A complex of a sulfur atom occupying a nitrogen lattice site and a hafnium atom occupying an aluminum lattice site in aluminium nitride (charge 0, spin 1, about C3v symmetry, nucleus: N with 3 Al at 1.84 to 1.86 Å and 1 Hf at 2.10 Å, 2.1 Å from the atom with the most spin, mean of 3 alike) was studied in HSE06, where its isotropic part of the nitrogen-14 hyperfine tensor equals -1.36 MHz, its ¹⁴N anisotropic hyperfine constant b (A∥ = a + 2b) equals 1.15 MHz, its quadrupolar coupling constant C_Q for nitrogen-14 equals -0.96 MHz, its quadrupole asymmetry parameter equals 0.31, its atomic spin population (Voronoi partitioning) equals 0.067 electrons and its atomic s spin population ρ_s (PAW sphere) equals -0.001 electrons. Within HSE06, a complex of the nitrogen vacancy and a magnesium atom occupying a boron lattice site in c-boron nitride (charge -1, spin 1/2, about Cs symmetry, nucleus: N with 4 B at 1.54 to 1.59 Å, 4.12 Å from the atom with the most spin, mean of 2 alike) is found to have an isotropic part of the nitrogen-14 hyperfine tensor of 8.05 MHz, a ¹⁴N anisotropic hyperfine constant b (A∥ = a + 2b) of 1.04 MHz, a quadrupolar coupling constant C_Q for nitrogen-14 of -0.19 MHz, a quadrupole asymmetry parameter of 0.85, an atomic spin population (Voronoi partitioning) of 0.019 electrons and an atomic s spin population ρ_s (PAW sphere) of 0.003 electrons. Within DD-PBE0 on HSE06 geometries, Mn on Ga's site next to P on N's site in wurtzite GaN (space group P63mc) (charge 0, spin 2, about C3v symmetry, nucleus: N with 3 Ga at 1.92 to 1.94 Å and 1 Mn at 1.99 Å, 1.99 Å from the atom with the most spin, mean of 3 alike) is found to have an isotropic part of the nitrogen-14 hyperfine tensor of 0.59 MHz, a ¹⁴N anisotropic hyperfine constant b (A∥ = a + 2b) of -0.38 MHz, a quadrupolar coupling constant C_Q for nitrogen-14 of -1.15 MHz and an atomic spin population (Voronoi partitioning) of 0.054 electrons. Within HSE06, a complex of antisite silicon on the nitrogen sublattice and a carbon atom occupying a nitrogen lattice site in β-trisilicon tetranitride (space group P6₃/m, #176) (charge -1, spin 1/2, on the N site with 3 Si at a mean 1.73 Å and the N site with 3 Si at a mean 1.73 Å, about C1 symmetry, nucleus: N with 3 Si at 1.71 to 1.75 Å, 1.75 Å from the atom with the most spin) (remark: this charge is never the stable one) is found to have an isotropic part of the nitrogen-14 hyperfine tensor of 44.7 MHz, a ¹⁴N anisotropic hyperfine constant b (A∥ = a + 2b) of 2.03 MHz, a quadrupolar coupling constant C_Q for nitrogen-14 of -2.03 MHz, a quadrupole asymmetry parameter of 0.28, an atomic spin population (Voronoi partitioning) of 0.055 electrons and an atomic s spin population ρ_s (PAW sphere) of 0.014 electrons.